First-principles data

Crystal  Case  Functional  Remark  Reaction barrier referenced to the separately adsorbed reactants [eV]
ALD surface step MoF$_6$* + Al* → MoF$_5$* + AlF* on Mo(321) with 5.4 nm⁻² of preadsorbed Al  A = 1.11 nm²  optB88-vdW//rev-vdW-DF2  the same calculation in rev-vdW-DF2 missed its lab check on clean surfaces' barriers; a lower minimum lies just before the saddle; further bonds break past the saddle  0.20